Relaxed structures from a DFT study of SiH3SiH2 adsorbed on Ni/Si-terminated NiSi(111) precovered with 1.9 (EtCp) per nm²

They can include metastable forms and reference structures, such as a clean host or a free molecule. Learned potentials proposed many of the starting structures, and made any amorphous part.

A slab (C21H32Ni56Si66), relaxed in rev-vdW-DF2 with the first 68 atoms held:
175
Lattice="12.7812 0 0 -2.3901 12.0786 0 0 0 27.5" pbc="T T F"
Si 12.391 1.375 6
Si 5.402 4.395 6
Si 11.195 7.415 6
Si 4.207 10.434 6
Ni 7.761 0.351 6.214
Ni 0.773 3.371 6.214
Ni 6.566 6.391 6.214
Ni -0.422 9.41 6.214
Si 2.795 2.331 6.349
Si 8.588 5.351 6.349
Si 1.6 8.37 6.349
Si 7.393 11.39 6.349
Si 8.068 2.721 6.425
Si 1.08 5.741 6.425
Si 6.873 8.76 6.425
Si -0.115 11.78 6.425
Ni 10.09 1.681 6.56
Ni 3.102 4.701 6.56
Ni 8.895 7.721 6.56
Ni 1.907 10.74 6.56
Si 5.46 0.657 6.774
Si 11.253 3.677 6.774
Si 4.265 6.697 6.774
Si 10.058 9.716 6.774
Ni 4.741 2.824 7.511
Ni 10.534 5.844 7.511
Ni 3.546 8.863 7.511
Ni 9.339 11.883 7.511
Ni 1.213 1.257 7.78
Ni 7.007 4.277 7.78
Ni 0.018 7.296 7.78
Ni 5.811 10.316 7.78
Si 7.483 0.404 8.517
Si 0.494 3.424 8.517
Si 6.288 6.443 8.517
Si -0.701 9.463 8.517
Ni 8.646 2.4 8.731
Ni 1.658 5.42 8.731
Ni 7.451 8.439 8.731
Ni 0.463 11.459 8.731
Si 10.668 1.36 8.866
Si 3.16 1.75 8.942
Si 3.68 4.379 8.866
Si 8.953 4.77 8.942
Si 9.473 7.399 8.866
Si 1.965 7.789 8.942
Si 2.485 10.419 8.866
Si 7.758 10.809 8.942
Ni 5.182 0.71 9.077
Ni 10.975 3.73 9.077
Ni 3.987 6.749 9.077
Ni 9.78 9.769 9.077
Si 6.345 2.706 9.291
Si -0.643 5.725 9.291
Si 5.15 8.745 9.291
Si -1.838 11.765 9.291
Ni -0.167 1.853 10.028
Ni 5.627 4.873 10.028
Ni -1.362 7.892 10.028
Ni 4.432 10.912 10.028
Ni 9.087 0.286 10.296
Ni 2.099 3.305 10.296
Ni 7.892 6.325 10.296
Ni 0.903 9.345 10.296
Si 8.368 2.453 11.033
Si 1.38 5.472 11.033
Si 7.173 8.492 11.033
Si 0.185 11.512 11.033
Ni 2.552 7.485 11.247
Ni 3.746 1.447 11.264
Ni 9.532 4.475 11.27
Ni 8.323 10.499 11.255
Si 5.77 0.374 11.402
Si 11.04 0.769 11.44
Si 11.534 3.393 11.413
Si 4.041 3.812 11.431
Si 4.548 6.413 11.416
Si 9.844 6.811 11.449
Si 10.327 9.428 11.414
Si 2.861 9.825 11.471
Ni 6.063 2.727 11.574
Ni -0.908 5.748 11.576
Ni 4.884 8.766 11.583
Ni -2.103 11.776 11.569
Si 1.463 1.716 11.727
Si 0.287 7.751 11.723
Si 7.257 4.722 11.771
Si 6.035 10.801 11.839
Ni 7.704 0.889 12.599
Ni 0.642 3.913 12.605
Ni 6.455 6.905 12.603
Ni -0.545 9.939 12.59
Ni 9.959 2.34 12.813
Ni 2.936 5.361 12.813
Ni 8.729 8.351 12.815
Ni 1.747 11.393 12.811
Ni 11.627 0.357 13.644
Si 3.348 1.362 13.642
Ni 4.486 3.404 13.634
Si 2.22 7.432 13.648
Si 8.036 10.421 13.625
Si 9.199 4.376 13.674
Ni 10.374 6.398 13.658
Ni 3.403 9.48 13.696
Ni 1.067 1.683 13.873
Ni 6.868 4.569 13.935
Ni -0.117 7.722 13.857
Si 3.661 11.881 13.939
Si 6.438 2.33 13.968
Si -0.249 5.524 14.026
Si 4.859 5.687 14.001
Si 5.59 8.569 14.004
Si 10.627 8.704 14.041
Si -1.394 11.557 14.013
Si 11.828 2.677 14.06
Ni 5.691 10.822 14.106
Si 9.443 0.677 14.229
Si 2.285 3.688 14.241
Si 8.127 6.64 14.229
Si 1.135 9.686 14.217
C 5.924 7.686 15.714
C -1.053 10.713 15.728
C 0.1 4.695 15.752
C 5.008 6.436 15.793
C 10.802 9.472 15.834
H 5.568 10.638 15.765
C 11.977 3.437 15.857
C 7.357 7.128 15.948
C 1.544 4.155 15.977
C 0.382 10.152 15.952
H 4.019 6.65 16.229
H 10.983 3.645 16.282
H 9.815 9.704 16.262
Si 6.217 12.027 16.258
H 2.194 4.885 16.487
H -0.151 5.423 16.546
C 5.836 5.433 16.546
H 1.8 7.542 16.5
H 8.015 7.836 16.48
H 5.672 8.402 16.52
H 1.042 10.873 16.462
H -1.294 11.44 16.526
H 3.243 1.93 16.639
C 0.038 2.47 16.636
C -1.153 8.494 16.617
C 1.33 2.863 16.73
H 9.122 5.107 16.662
C 7.129 5.827 16.672
C 0.149 8.863 16.702
H 7.427 0.641 16.872
H 5.434 4.484 16.905
H 12.431 1.525 17.024
H 7.645 3.075 16.989
H 11.222 7.559 17.013
C 1.268 8.077 17.316
C 2.454 2.132 17.392
C 8.256 5.124 17.356
H 2.811 9.62 17.402
H 9.116 11.64 17.634
H 2.097 1.152 17.748
C 7.944 3.712 17.836
Si 7.702 11.243 17.905
H 0.846 7.295 17.969
H 7.66 9.749 18.007
C 2.294 8.921 18.078
H 3.465 3.889 18.226
H 8.59 5.758 18.201
H 8.824 3.254 18.313
H 3.059 8.277 18.537
C 3.079 2.913 18.558
H 7.123 3.706 18.57
H 1.817 9.507 18.878
H 3.918 2.353 18.996
H 7.306 11.814 19.23
H 2.337 3.097 19.348

A slab (C21H32Ni56Si66), relaxed in rev-vdW-DF2 with the first 68 atoms held:
175
Lattice="12.7812 0 0 -2.3901 12.0786 0 0 0 27.5" pbc="T T F"
Si 12.391 1.375 6
Si 5.402 4.395 6
Si 11.195 7.415 6
Si 4.207 10.434 6
Ni 7.761 0.351 6.214
Ni 0.773 3.371 6.214
Ni 6.566 6.391 6.214
Ni -0.422 9.41 6.214
Si 2.795 2.331 6.349
Si 8.588 5.351 6.349
Si 1.6 8.37 6.349
Si 7.393 11.39 6.349
Si 8.068 2.721 6.425
Si 1.08 5.741 6.425
Si 6.873 8.76 6.425
Si -0.115 11.78 6.425
Ni 10.09 1.681 6.56
Ni 3.102 4.701 6.56
Ni 8.895 7.721 6.56
Ni 1.907 10.74 6.56
Si 5.46 0.657 6.774
Si 11.253 3.677 6.774
Si 4.265 6.697 6.774
Si 10.058 9.716 6.774
Ni 4.741 2.824 7.511
Ni 10.534 5.844 7.511
Ni 3.546 8.863 7.511
Ni 9.339 11.883 7.511
Ni 1.213 1.257 7.78
Ni 7.007 4.277 7.78
Ni 0.018 7.296 7.78
Ni 5.811 10.316 7.78
Si 7.483 0.404 8.517
Si 0.494 3.424 8.517
Si 6.288 6.443 8.517
Si -0.701 9.463 8.517
Ni 8.646 2.4 8.731
Ni 1.658 5.42 8.731
Ni 7.451 8.439 8.731
Ni 0.463 11.459 8.731
Si 10.668 1.36 8.866
Si 3.16 1.75 8.942
Si 3.68 4.379 8.866
Si 8.953 4.77 8.942
Si 9.473 7.399 8.866
Si 1.965 7.789 8.942
Si 2.485 10.419 8.866
Si 7.758 10.809 8.942
Ni 5.182 0.71 9.077
Ni 10.975 3.73 9.077
Ni 3.987 6.749 9.077
Ni 9.78 9.769 9.077
Si 6.345 2.706 9.291
Si -0.643 5.725 9.291
Si 5.15 8.745 9.291
Si -1.838 11.765 9.291
Ni -0.167 1.853 10.028
Ni 5.627 4.873 10.028
Ni -1.362 7.892 10.028
Ni 4.432 10.912 10.028
Ni 9.087 0.286 10.296
Ni 2.099 3.305 10.296
Ni 7.892 6.325 10.296
Ni 0.903 9.345 10.296
Si 8.368 2.453 11.033
Si 1.38 5.472 11.033
Si 7.173 8.492 11.033
Si 0.185 11.512 11.033
Ni 2.547 7.484 11.244
Ni 3.746 1.447 11.274
Ni 9.531 4.472 11.265
Ni 8.331 10.506 11.276
Si 5.763 0.357 11.427
Si 11.041 0.764 11.447
Si 11.519 3.38 11.423
Si 4.043 3.814 11.419
Si 4.549 6.425 11.41
Si 9.844 6.808 11.447
Si 10.324 9.422 11.421
Si 2.862 9.821 11.501
Ni 6.059 2.721 11.561
Ni -0.909 5.74 11.571
Ni 4.892 8.778 11.606
Ni -2.102 11.773 11.569
Si 1.459 1.712 11.729
Si 0.281 7.751 11.729
Si 7.258 4.715 11.78
Si 6.043 10.793 11.756
Ni 7.696 0.883 12.571
Ni 0.637 3.901 12.595
Ni 6.457 6.894 12.605
Ni -0.55 9.937 12.594
Ni 9.946 2.294 12.819
Ni 2.929 5.356 12.801
Ni 8.723 8.346 12.818
Ni 1.759 11.403 12.821
Ni 11.589 0.331 13.646
Si 3.339 1.351 13.649
Ni 4.481 3.39 13.611
Si 2.219 7.432 13.643
Si 9.204 4.346 13.666
Ni 10.38 6.382 13.65
Ni 3.41 9.476 13.734
Si 7.973 10.393 13.674
Ni 1.054 1.669 13.873
Si 6.434 2.307 13.937
Ni -0.117 7.722 13.867
Ni 5.652 10.765 13.918
Ni 6.865 4.552 13.951
Si -0.235 5.519 14.015
Si 4.854 5.677 13.972
Si 10.618 8.693 14.044
Si -1.432 11.541 14.024
Si 3.689 11.872 14.028
Si 11.807 2.653 14.057
Si 5.624 8.554 14.054
Si 2.284 3.674 14.224
Si 8.142 6.619 14.218
Si 1.142 9.699 14.215
Si 9.358 0.586 14.268
C 0.113 4.683 15.737
C 5.944 7.62 15.735
C -1.057 10.695 15.737
C 11.991 3.426 15.846
C 5.016 6.375 15.775
C 10.805 9.447 15.84
C 7.378 7.051 15.948
C 0.383 10.145 15.949
C 1.556 4.145 15.961
H 4.037 6.577 16.24
H 11.005 3.638 16.285
H 9.824 9.667 16.289
H 2.208 4.876 16.467
C 5.85 5.331 16.463
H -0.139 5.41 16.531
H 1.845 7.547 16.454
H 8.028 7.737 16.513
H 1.039 10.86 16.472
H -1.298 11.419 16.537
Si 8.902 0.899 16.56
H 3.259 1.919 16.624
C 0.054 2.456 16.619
H 9.08 4.816 16.552
C 7.148 5.71 16.601
H 5.696 8.311 16.559
C -1.131 8.457 16.587
C 1.346 2.853 16.714
C 0.168 8.837 16.673
H 7.5 1.395 16.784
H 5.452 4.369 16.797
H 12.446 1.514 17.012
H 11.257 7.511 16.97
H 9.815 1.916 17.187
H 7.811 10.11 17.194
C 8.246 4.947 17.269
C 1.294 8.053 17.276
C 2.474 2.131 17.379
H 2.814 9.616 17.414
H 7.89 3.937 17.527
H 5.458 10.207 17.75
H 2.119 1.155 17.751
Si 6.737 10.981 17.771
H 0.879 7.249 17.907
C 2.299 8.895 18.068
H 3.493 3.898 18.18
H 9.188 6.651 18.276
C 3.105 2.929 18.529
C 8.788 5.655 18.519
H 3.069 8.253 18.521
H 1.805 9.457 18.875
H 3.945 2.374 18.972
H 9.6 5.067 18.971
H 7.092 11.239 19.203
H 2.368 3.128 19.32
H 7.997 5.785 19.273

A slab (C21H32Ni56Si66), relaxed in rev-vdW-DF2 with the first 68 atoms held:
175
Lattice="12.7812 0 0 -2.3901 12.0786 0 0 0 27.5" pbc="T T F"
Si 12.391 1.375 6
Si 5.402 4.395 6
Si 11.195 7.415 6
Si 4.207 10.434 6
Ni 7.761 0.351 6.214
Ni 0.773 3.371 6.214
Ni 6.566 6.391 6.214
Ni -0.422 9.41 6.214
Si 2.795 2.331 6.349
Si 8.588 5.351 6.349
Si 1.6 8.37 6.349
Si 7.393 11.39 6.349
Si 8.068 2.721 6.425
Si 1.08 5.741 6.425
Si 6.873 8.76 6.425
Si -0.115 11.78 6.425
Ni 10.09 1.681 6.56
Ni 3.102 4.701 6.56
Ni 8.895 7.721 6.56
Ni 1.907 10.74 6.56
Si 5.46 0.657 6.774
Si 11.253 3.677 6.774
Si 4.265 6.697 6.774
Si 10.058 9.716 6.774
Ni 4.741 2.824 7.511
Ni 10.534 5.844 7.511
Ni 3.546 8.863 7.511
Ni 9.339 11.883 7.511
Ni 1.213 1.257 7.78
Ni 7.007 4.277 7.78
Ni 0.018 7.296 7.78
Ni 5.811 10.316 7.78
Si 7.483 0.404 8.517
Si 0.494 3.424 8.517
Si 6.288 6.443 8.517
Si -0.701 9.463 8.517
Ni 8.646 2.4 8.731
Ni 1.658 5.42 8.731
Ni 7.451 8.439 8.731
Ni 0.463 11.459 8.731
Si 10.668 1.36 8.866
Si 3.16 1.75 8.942
Si 3.68 4.379 8.866
Si 8.953 4.77 8.942
Si 9.473 7.399 8.866
Si 1.965 7.789 8.942
Si 2.485 10.419 8.866
Si 7.758 10.809 8.942
Ni 5.182 0.71 9.077
Ni 10.975 3.73 9.077
Ni 3.987 6.749 9.077
Ni 9.78 9.769 9.077
Si 6.345 2.706 9.291
Si -0.643 5.725 9.291
Si 5.15 8.745 9.291
Si -1.838 11.765 9.291
Ni -0.167 1.853 10.028
Ni 5.627 4.873 10.028
Ni -1.362 7.892 10.028
Ni 4.432 10.912 10.028
Ni 9.087 0.286 10.296
Ni 2.099 3.305 10.296
Ni 7.892 6.325 10.296
Ni 0.903 9.345 10.296
Si 8.368 2.453 11.033
Si 1.38 5.472 11.033
Si 7.173 8.492 11.033
Si 0.185 11.512 11.033
Ni 3.742 1.445 11.246
Ni 9.528 4.465 11.271
Ni 2.548 7.487 11.272
Ni 8.337 10.511 11.266
Si 5.744 0.384 11.414
Si 11.039 0.767 11.449
Si 11.52 3.381 11.422
Si 4.564 6.399 11.421
Si 9.845 6.803 11.447
Si 10.324 9.418 11.425
Si 2.846 9.852 11.426
Si 4.056 3.782 11.5
Ni 6.086 2.738 11.605
Ni -0.907 5.733 11.568
Ni 4.865 8.763 11.566
Ni -2.104 11.779 11.572
Si 1.476 1.712 11.729
Si 7.243 4.75 11.746
Si 0.263 7.753 11.733
Si 6.064 10.756 11.772
Ni 7.65 0.855 12.606
Ni 0.645 3.898 12.595
Ni 6.499 6.921 12.564
Ni -0.558 9.942 12.599
Ni 9.917 2.302 12.817
Ni 2.949 5.363 12.823
Ni 8.747 8.33 12.825
Ni 1.739 11.401 12.808
Si 3.411 1.393 13.646
Ni 10.392 6.371 13.646
Ni 3.291 9.437 13.623
Ni 11.572 0.342 13.653
Ni 4.601 3.435 13.73
Si 9.167 4.352 13.664
Si 2.152 7.397 13.652
Si 8.006 10.386 13.669
Ni 1.074 1.681 13.865
Ni 6.844 4.721 13.9
Ni -0.137 7.712 13.88
Si 5.246 8.347 13.944
Ni 5.667 10.592 13.936
Si 6.818 2.516 14.045
Si 11.81 2.654 14.043
Si -0.235 5.505 14.022
Si 4.884 5.829 14.006
Si -1.434 11.557 14.02
Si 3.662 11.724 13.998
Si 10.612 8.693 14.053
Si 9.33 0.575 14.224
Si 2.333 3.656 14.22
Si 1.092 9.719 14.228
Si 8.149 6.617 14.266
C 7.143 1.615 15.739
C 0.133 4.659 15.736
C -1.086 10.716 15.741
C 6.209 0.373 15.799
C 11.985 3.419 15.839
C 10.795 9.457 15.844
C 8.574 1.036 15.954
C 1.57 4.099 15.954
C 0.359 10.182 15.964
H 5.226 0.59 16.245
H 11.001 3.648 16.278
H 9.809 9.662 16.287
H 2.967 1.44 16.461
H 9.234 1.731 16.497
H 2.227 4.809 16.48
H -0.104 5.386 16.535
H 1.008 10.91 16.477
H -1.341 11.44 16.537
C 4.643 11.425 16.522
H 6.903 2.322 16.555
C 0.038 2.427 16.596
Si 7.778 6.78 16.596
H 2.083 7.975 16.634
C -1.138 8.481 16.605
H 7.861 10.874 16.574
C 5.943 11.795 16.644
C 1.341 2.793 16.679
C 0.153 8.882 16.705
H 4.239 10.474 16.874
H 12.417 1.486 16.982
H 11.254 7.537 16.994
H 4.703 5.834 17.128
H 4.931 8.239 17.09
H 8.379 5.55 17.221
H 8.532 7.941 17.187
C 2.457 1.992 17.279
H 4.04 3.494 17.323
C 7.044 11.03 17.307
C 1.28 8.164 17.376
Si 5.606 6.967 17.494
H 6.679 10.03 17.59
H 0.933 7.177 17.726
H 2.03 1.223 17.945
C 3.512 2.821 18.017
H 2.267 9.929 18.223
H 10.416 0.657 18.272
H 4.264 2.165 18.479
C 7.623 11.746 18.535
C 1.877 8.954 18.551
H 3.06 3.436 18.811
H 5.726 6.986 18.991
H 2.709 8.4 19.009
H 8.44 11.156 18.975
H 1.117 9.138 19.325
H 6.851 11.892 19.306

A slab (C21H32Ni56Si66), relaxed in rev-vdW-DF2 with the first 68 atoms held:
175
Lattice="12.7812 0 0 -2.3901 12.0786 0 0 0 27.5" pbc="T T F"
Si 12.391 1.375 6
Si 5.402 4.395 6
Si 11.195 7.415 6
Si 4.207 10.434 6
Ni 7.761 0.351 6.214
Ni 0.773 3.371 6.214
Ni 6.566 6.391 6.214
Ni -0.422 9.41 6.214
Si 2.795 2.331 6.349
Si 8.588 5.351 6.349
Si 1.6 8.37 6.349
Si 7.393 11.39 6.349
Si 8.068 2.721 6.425
Si 1.08 5.741 6.425
Si 6.873 8.76 6.425
Si -0.115 11.78 6.425
Ni 10.09 1.681 6.56
Ni 3.102 4.701 6.56
Ni 8.895 7.721 6.56
Ni 1.907 10.74 6.56
Si 5.46 0.657 6.774
Si 11.253 3.677 6.774
Si 4.265 6.697 6.774
Si 10.058 9.716 6.774
Ni 4.741 2.824 7.511
Ni 10.534 5.844 7.511
Ni 3.546 8.863 7.511
Ni 9.339 11.883 7.511
Ni 1.213 1.257 7.78
Ni 7.007 4.277 7.78
Ni 0.018 7.296 7.78
Ni 5.811 10.316 7.78
Si 7.483 0.404 8.517
Si 0.494 3.424 8.517
Si 6.288 6.443 8.517
Si -0.701 9.463 8.517
Ni 8.646 2.4 8.731
Ni 1.658 5.42 8.731
Ni 7.451 8.439 8.731
Ni 0.463 11.459 8.731
Si 10.668 1.36 8.866
Si 3.16 1.75 8.942
Si 3.68 4.379 8.866
Si 8.953 4.77 8.942
Si 9.473 7.399 8.866
Si 1.965 7.789 8.942
Si 2.485 10.419 8.866
Si 7.758 10.809 8.942
Ni 5.182 0.71 9.077
Ni 10.975 3.73 9.077
Ni 3.987 6.749 9.077
Ni 9.78 9.769 9.077
Si 6.345 2.706 9.291
Si -0.643 5.725 9.291
Si 5.15 8.745 9.291
Si -1.838 11.765 9.291
Ni -0.167 1.853 10.028
Ni 5.627 4.873 10.028
Ni -1.362 7.892 10.028
Ni 4.432 10.912 10.028
Ni 9.087 0.286 10.296
Ni 2.099 3.305 10.296
Ni 7.892 6.325 10.296
Ni 0.903 9.345 10.296
Si 8.368 2.453 11.033
Si 1.38 5.472 11.033
Si 7.173 8.492 11.033
Si 0.185 11.512 11.033
Ni 8.338 10.505 11.247
Ni 3.734 1.442 11.265
Ni 9.537 4.466 11.267
Ni 2.547 7.492 11.266
Si 5.724 0.358 11.424
Si 11.557 3.384 11.419
Si 4.053 3.782 11.442
Si 4.532 6.399 11.424
Si 9.835 6.832 11.434
Si 10.34 9.441 11.417
Si 11.043 0.765 11.495
Si 2.855 9.825 11.45
Ni 6.082 2.711 11.564
Ni -0.924 5.749 11.576
Ni 4.882 8.759 11.572
Ni -2.099 11.797 11.604
Si 1.447 1.734 11.747
Si 7.251 4.733 11.732
Si 6.072 10.771 11.745
Si 0.276 7.738 11.758
Ni 7.635 0.877 12.598
Ni 0.704 3.909 12.578
Ni 6.43 6.925 12.6
Ni -0.531 9.912 12.599
Ni 9.936 2.35 12.814
Ni 2.956 5.312 12.823
Ni 8.73 8.387 12.811
Ni 1.726 11.347 12.826
Ni 4.611 3.353 13.632
Si 9.145 4.386 13.646
Ni 10.279 6.426 13.638
Si 8.01 10.459 13.645
Ni 11.588 0.423 13.723
Si 3.379 1.33 13.654
Si 2.21 7.362 13.676
Ni 3.38 9.4 13.657
Ni 1.051 1.714 13.902
Ni 6.857 4.697 13.881
Ni -0.132 7.565 13.908
Ni 5.681 10.746 13.893
Si 6.757 2.49 14.017
Si 11.865 2.814 14.002
Si -0.555 5.329 13.968
Si 4.821 5.671 14.049
Si 5.545 8.539 14.02
Si 10.655 8.708 14.012
Si -1.35 11.588 14.019
Si 3.626 11.716 14.027
Si 9.326 0.657 14.224
Si 8.079 6.71 14.23
Si 1.127 9.609 14.245
Si 2.377 3.59 14.253
C 7.114 1.645 15.732
C 5.892 7.692 15.741
C -1.053 10.71 15.72
C 6.197 0.393 15.818
C 4.996 6.429 15.842
C 10.776 9.487 15.799
C 8.556 1.104 15.955
C 7.339 7.166 15.967
C 0.362 10.107 15.969
H 9.777 9.74 16.189
H 5.219 0.603 16.279
H 4.008 6.629 16.284
H 9.204 1.815 16.492
H 6.86 2.366 16.531
H 7.983 7.897 16.482
H 5.63 8.414 16.537
H 1.037 10.81 16.487
H -1.289 11.434 16.523
C 4.658 11.466 16.54
Si 2.15 3.632 16.599
H 9.077 4.976 16.619
C 5.85 5.455 16.602
C -1.232 8.501 16.622
H 7.914 11.034 16.626
C 7.139 5.862 16.703
C 0.071 8.848 16.748
C 5.952 11.862 16.654
H 1.914 7.785 16.77
H 4.268 10.512 16.904
H 5.466 4.508 16.987
H 11.105 7.588 17.022
H 3.149 2.633 17.121
H 11.704 3.752 17.077
H 2.565 4.956 17.176
C 7.067 11.135 17.334
H -0.136 1.54 17.407
C 8.272 5.144 17.365
C 1.14 8.117 17.494
Si 0.11 3.002 17.598
H 6.742 10.115 17.597
H 7.935 4.147 17.696
H 0.167 6.179 17.659
H 1.661 8.841 18.15
H 10.318 0.795 18.349
C 0.639 6.931 18.311
H 9.214 6.912 18.251
C 8.862 5.915 18.554
C 7.567 11.864 18.591
H 1.464 6.441 18.845
H 9.718 5.373 18.982
H 0.192 3.263 19.075
H -0.109 7.251 19.052
H 8.401 11.314 19.051
H 8.109 6.052 19.345
H 6.762 11.958 19.335
